Computed values

compound, symmetry, theory, theoretical band gap [eV], observed
triclinic KHC₂O, P-1, HSE06, 0.15, -
trigonal AlVO₄ (aluminum vanadate), P3₁21, DD-RSH-CAM, 7.89, -
monoclinic HfO2, P21/c, HSE06, 5.71, band gap 5.7 eV (monoclinic)
trigonal ScNbBi₂, P-3m1, r2SCAN+rVV10, 0.00, -
tetragonal Ge₁₁Se₂₀F₄, P-4, HSE06, 2.51, -
tetragonal AcSi₂, I4₁/amd, r2SCAN+rVV10, 0.00, -
trirutile iron tellurate, -, HSE06, 3.31, -
Ga2Si2O7, P21/c, r²SCAN, 4.36, -